Computed values

| crystal | case | method | remark | result |
|---|---|---|---|---|
| reaction Ru(hfac)2(CO)2* + H* → Ru(hfac)(CO)2* + Hhfac* on Ru(0001) | Hhfac: hexafluoroacetylacetone (enol), hfac: hexafluoroacetylacetonate | RPBE//rev-vdW-DF2 | this method puts whole depositions too far uphill | reaction energy with each species adsorbed separately -1.06 eV |
| bare Mo(110) | reaction OctPO3H2 → C8H18O3P* + H* (by C-H scission; OctPO3H2 = octylphosphonic acid), 1.54 nm² cell | rev-vdW-DF2//r²SCAN+rVV10 | not checked against measurements | reaction energy to the adsorbed products, relative to the separated reactants -2.60 eV |